At the r2SCAN+rVV10 level, the ligand transfer F* + Ga(CH3)3 → CH3* + GaF(CH3)2, which hands CH3 to a top Hf atom (originally bonded to 6 F) on amorphous HfF4 (a-HfF4) (1.39 nm² supercell) (remark: one site of one small amorphous model) shows a C-Hf separation at the saddle point (bond formed in the reaction) of 2.29 angstrom, a Ga-F separation at the saddle point (bond formed in the reaction) of 1.97 angstrom, a Ga-C separation at the saddle point (bond broken in the reaction) of 2.57 angstrom, a F-Hf separation at the saddle point (bond broken in the reaction) of 2.04 angstrom and a ν_imag of the transition state (lower bound) of 53 cm-1.